Computed values

When TiV2Ir in Ama2, orthorhombic is calculated with PET-OMAD-S (machine-learned potential), the K_0 is 206 GPa.
When InPd4Sb3 in Imm2, orthorhombic is calculated with DFT-PBEsol, the K_0 is 122 GPa.
When Gd2ZrO5 in Cmcm, orthorhombic is calculated with rigid-ion Morse (force field), the K_0 is 118 GPa.
When Mg5Rh6Sn in Cmmm, orthorhombic is calculated with MACE-MPA-0 (machine-learned potential), the K_0 is 118 GPa.